| compound | space group | case | functional | remark | result |
|---|---|---|---|---|---|
| amorphous indium gallium oxide with an atomic In:Ga ratio of 1:1 | - | O atom (bonded to 3 In at 2.04 to 2.18 Å), pristine structure from quench run 2 | r2SCAN with semicore states | such values missed their lab check; a learned potential made the glass; the sign means little, as η is near 1 | quadrupole coupling C_Q of ¹⁷O 5.28 MHz |
| P21/c ZrO2 with 6.25% of the cations replaced by Ce | - | polar-phase (111) in-plane lattice, ε∥ = +1%, this phase in its lowest-energy epitaxial orientation, single quasirandom Zr30Ce2O64 supercell | r2SCAN+rVV10 | - | volume per cation site 33.98 Å³; mean in-plane stress (positive if tensile) -4.2 GPa |
| gas-phase dissociative electron attachment e⁻ + ZnMe(O2CH) → Zn(O2CH)⁻ (rearranged) + CH3 | - | - | ωB97M-V//ωB97X-D3(BJ) | not checked against measurements | thermochemical threshold energy at 0 K 1.20 eV |
| Al(CH3)2I* → Al(CH3)I* + CH3* on Mo(111) | - | - | RPBE//rev-vdW-DF2 | - | activation barrier from the adsorbed reactant 0.58 eV; energy of the transition state relative to the gas-phase reactant -1.71 eV |
| clean W(110) vs. amorphous SiO2 with 4.1 OH/nm² | - | initial uptake of trimethylaluminium after the inhibitor acetic acid (100 Pa; a full layer wherever it stays), P_prec = 10 Pa | transition-state theory on optB88-vdW//r2SCAN+rVV10 (no better than guessing on published processes) | r2SCAN+rVV10 missed its lab check on sticking probabilities; first steps on ideal surfaces, not a film's selectivity; one patch of a glass that a learned potential made; the limits are for a further step that takes 1 s or no time; the slab has a lower form; this approach missed its lab check on selectivity; uptake on SiO2 may be too low; uptake on W(110) is rough | lower limit of log10 of the uptake rate on W(110) over that on SiO2 (150 °C) -26.6; upper limit of log10 of the uptake rate on W(110) over that on SiO2 (150 °C) 3.4 |
| gaseous SiO2⁺ | - | doublet, cation of: silicon dioxide | ωB97X-D3(BJ) | - | shortest Si-O distance (center to ligand) 1.491 Å; longest Si-O distance (center to ligand) 1.615 Å; O-Si-O angle 180 degrees |
| pseudomorphic Zr/TiC(100) with a clean substrate surface | - | - | rev-vdW-DF2 | the same calculation in r2SCAN+rVV10 missed its lab check on wetting | energy per atom to add monolayer 1 from the unstrained bulk metal (negative if it wets) -0.15 eV; energy per atom to add monolayer 2 from the unstrained bulk metal -0.06 eV; energy per atom to add monolayer 3 from the unstrained bulk metal 0.05 eV; change in surface energy from the first monolayer, against the bulk metal -0.26 J/m²; binding energy per atom of the first monolayer against free atoms (positive if bound) 6.51 eV |
| hexagonal La2O3 | P-3m1, No. 164 | Y(La) center, net magnetization 0 μB (q = 0), 1 μB (q = -1) | r²SCAN | one charge would lose its carrier to a band; the host also self-traps holes; such values missed their lab check | emission width at 0 K (hole capture at charge -1) 0.46 eV |
| (101) surface of α-cristobalite SiO2 with a single-silanol density of 4.9 nm⁻² | - | surface O atom (bonded to Si, and to Sn of the adsorbate; 0.4 Å below the adsorbate-free surface's top heavy atom) beside the adsorbed product of the step O-Sn(NMe2)3* + NH3 → O-Sn(NH2)(NMe2)2* + HNMe2 (earlier: Sn(NMe2)4 binds at O-H and loses NMe2 as HNMe2), coverage = 0.61/nm2 | r2SCAN on r2SCAN+rVV10 geometries | the product may have lower forms | Bader charge of O (ground state) -1.49 e; Bader charge of O (with the core hole, counting its charge) -0.85 e |
| sapphire (Al2O3) | - | (H(i)–H(i)) defect complex, charge +1, spin 1/2, about C1 symmetry, nucleus: O with 1 H at 1.06 Å and 4 Al at 1.91 to 2.15 Å, 2.14 Å from the atom with the most spin | PBEsol on HSE06 geometries | this charge is never the stable one | isotropic ¹⁷O hyperfine coupling a -48.2 MHz; axial ¹⁷O hyperfine coupling b (A∥ = a + 2b) -17.4 MHz; quadrupole coupling eQVzz/h of ¹⁷O -4.07 MHz; net spin on the atom (in its Voronoi cell) 0.097 electrons |
| diamond cubic Si | Fd-3m | Zn on Si's site next to interstitial H, charge -1, Cs symmetry, local vibrational mode: the 2nd highest of 2 | r²SCAN | less sure, as it changed much in a smaller cell | harmonic wavenumber 678 cm-1; harmonic wavenumber (³⁰Si in place of ²⁸Si at a Si 1.50 Å from the defect's H) 675 cm-1 |
| gaseous WOI | - | name: iodooxotungsten | PBE0-D3(BJ)//ωB97X-D3(BJ) | the doublet is spin-contaminated, so the true gap may differ much | electronic energy of the doublet relative to the quartet 0.58 eV |
| gas-phase ion-pair formation e⁻ + PhNHMe → C6H6N⁺ (SMILES [NH]c1ccccc1) + CH3⁻ + e⁻ | - | parent molecule: N-methylaniline | ωB97M-V//ωB97X-D3(BJ) | not checked against measurements | thermochemical threshold energy at 0 K 11.02 eV |
| a single Ru adatom on Ir(111) with a quarter monolayer of S | - | - | GGA-PBEsol | not checked against measurements; functionals disagree on its spin; the added element's arrangement is assumed | hopping diffusion barrier in the easiest direction 0.654 eV |
| AsH3 on O-capped TiN(111), one full O layer on the next layer's N sites | - | molecular adsorption, coverage 1.08 nm⁻² | vdW-DF2 | not checked against measurements; an idealized termination | adsorption energy (negative if bound) -0.23 eV |
| gas-phase protolysis Si(CH3)3(N(CH3)2) + HCOOH → Si(CH3)3(OCHO) + HN(CH3)2 | - | - | r2SCAN-D4//ωB97X-D3(BJ) | - | reaction enthalpy at 298 K -52.4 kJ/mol |
| dissociation of aqueous [GaCl(H2O)5]²⁺ into [GaCl(OH)(H2O)4]⁺ and H⁺ | - | - | ωB97M-V/SMD//B3LYP-D4 with 12 explicit outer waters | this method missed its lab check; the method's mean absolute error on like measurements is 1.6 log units | pKa at 25 °C 2.3; standard Gibbs energy of reaction at 25 °C 13.1 kJ/mol |
| wurtzite-structure AlN with 8.33% of its cation sites occupied by Gd | - | (0001) thin film under -3% biaxial strain, one quasirandom Al44Gd4N48 supercell | r2SCAN+rVV10 | not checked against measurements | longitudinal sound speed along c at open circuit 10.08 km/s |
| 4H-SiC | P63mc | Y on C's site, on the 2a site with 4 Si neighbours at a mean 1.89 Å | DD-RSH-CAM | this method missed its lab check | transition level above valence band (+1/-1) 2.66 eV; transition level below conduction band (+1/-1) 0.68 eV |
| O vacancy near the SiO2/Si0.5Ge0.5(001) interface, with Si0.5Ge0.5 strained to Si | - | 0.9 Å into the Si0.5Ge0.5 from interface 1, total charge 0, reaction: Si-Si + H2 → Si-H + H-Si | r2SCAN+rVV10 | one path at one site in one model; the reactants have a lower arrangement; not checked against measurements | forward barrier 1.40 eV; reaction energy (final less initial state) -0.63 eV |
| loss of one H atom from adsorbed CH3CH2CHC to the Co/Si-terminated CoSi(100) surface, leaving CH3CHCHC* and H* | - | - | optB88-vdW//rev-vdW-DF2 | the same calculation in rev-vdW-DF2 missed its lab check | activation barrier from the adsorbed reactant 0.62 eV |
| wurtzite-structure GaN with 8.33% of its cation sites occupied by Gd | - | (0001) film, 0% biaxial strain, one Ga44Gd4N48 SQS, single-domain | DFT-LDA | the same calculation in r2SCAN+rVV10 missed its lab check | piezoelectric constant d33,f of a clamped film (along its normal) 3.24 pm/V |
| monoclinic (P21/c) ZrO2 with Y on 6.25% of the cation sites and compensating vacancies on 1.56% of the O sites | - | clamped to the polar phase's (001) plane at 0% biaxial strain, in its own lowest orientation, one quasi-random Zr30Y2O63 cell | r²SCAN | not checked against measurements | shortest edge of the pseudocubic cell 5.088 Å; middle edge of the pseudocubic cell 5.296 Å; longest edge of the pseudocubic cell 5.341 Å |
| BCl3/GaN(10-10) adsorption system with a bare substrate | - | molecular adsorption, coverage 1.01 nm⁻² | RPBE-D3//r2SCAN+rVV10 | not checked against measurements; at best metastable, as a reacted form is lower in r2SCAN+rVV10 | adsorption energy (negative if bound) -0.46 eV |
| AlN | - | P(N) center, defect charge +3, electron spin 1/2, point symmetry ~C1 | DD-PBE0 on HSE06 geometries | a lower, rearranged state exists | net spin on all the Al atoms 0.14 electrons; net spin on all the N atoms 0.33 electrons; net spin on all the P atoms 0.53 electrons |
| amorphous mixed oxide of indium, gallium and zinc in the atomic proportions 3:1:1 | - | O atom (neighbours In at 2.01 Å (which has 5 O), In at 2.04 Å (3 O), In at 2.11 Å (6 O); 2.74 Å from the defect) at an O vacancy holding one H (charge 0; as H on metal; the missing O was bonded to 4 In; nearest metals In at 2.1 Å, In at 2.1 Å, In at 2.6 Å, In at 2.6 Å and In at 2.9 Å) | HSE06 on r2SCAN geometries | not checked against measurements; a learned potential made the glass; it may ionize in a larger cell; this form is never the stable one in HSE06 | isotropic ¹⁷O hyperfine coupling -26.1 MHz; principal ¹⁷O hyperfine value (smallest in size) -12.7 MHz; principal ¹⁷O hyperfine value (middle in size) -13.2 MHz; principal ¹⁷O hyperfine value (largest in size) -52.5 MHz |
| amorphous mixed oxide of indium, gallium and zinc in the atomic proportions 1:3:2 | - | In atom (neighbours O at 2.05, 2.09, 2.10 and 2.16 Å; nearest metal Ga at 3.17 Å; 2.1 Å from the defect) at an O vacancy (charge +2; the missing O was bonded to 2 In, 1 Ga and 1 Zn; nearest metals In at 2.1 Å, Ga at 2.2 Å, Zn at 2.5 Å, Zn at 3.6 Å and In at 3.6 Å) | LAK on r2SCAN geometries | such values missed their lab check, which had only other elements; a learned potential made the glass | quadrupole coupling C_Q of ¹¹⁵In -168 MHz; field-gradient asymmetry η 0.64 |
| dissociation of adsorbed MoNCl3 into adsorbed MoCl3 and N on Mo/N-terminated β-Mo2N(001) | - | - | harmonic transition-state theory on optB88-vdW//rev-vdW-DF2 | the same calculation in rev-vdW-DF2 missed its lab check on barriers; a lower path, on which other bonds change too, may exist; a much lower path may exist | log10 of the forward rate constant in s⁻¹ (200 °C) -4.6; log10 of the forward rate constant in s⁻¹ (300 °C) -1.5; log10 of the forward rate constant in s⁻¹ (400 °C) 0.8; log10 of the backward rate constant in s⁻¹ (300 °C, per site at unit coverages) 1.2 |
| amorphous In-Ga-Zn oxide (In:Ga:Zn = 4:2:3) | - | O atom (bonded to 1 In and 3 Zn; to 2 In and 1 Zn without the defect; 2.61 Å from the defect) at interstitial H (charge -1; as H on metal; nearest metals In at 1.7 Å, In at 2.1 Å, Zn at 2.9 Å, Ga at 3.0 Å and In at 3.1 Å) | r²SCAN | such values missed their lab check; a learned potential made the glass; usually not the lowest form at this charge; the sign means little, as η is near 1 | quadrupole coupling C_Q of ¹⁷O 3.85 MHz; field-gradient asymmetry η 0.95 |
| 2,4-dimethyl-1,3-pentadiene adsorbed on bare Cu(111) | - | molecular adsorption, coverage 1.14 nm⁻² | rev-vdW-DF2 | - | shortest bond from adsorbate C to surface Cu 2.34 Å |
| HfSiO4 | I41/amd | P on O's site, with the pure elements as reservoirs | HSE | not checked against measurements | formation energy with Fermi level in mid gap 8.93 eV; most stable charge with Fermi level in mid gap 0.00 e; formation energy with Fermi level at valence band top (charge +3) -0.30 eV; formation energy with Fermi level at valence band top (charge +1) 5.44 eV; formation energy with Fermi level at valence band top (charge 0) 8.93 eV; formation energy with Fermi level at valence band top (charge -1) 12.99 eV |
| O substituting for one Si atom at a depth of 0.5 Å in Si/Ti-terminated C54-TiSi2(131) | - | lattice parameters a < b < c, O moves off the lattice site on relaxation | rev-vdW-DF2 | - | height of O above the clean surface's top atoms 0.80 Å; displacement of O from the lattice site 2.23 Å; distance from O to the nearest Si 1.68 Å; distance from O to the nearest Ti 1.87 Å; Bader charge of O -1.38 e; largest displacement of a host atom 0.55 Å |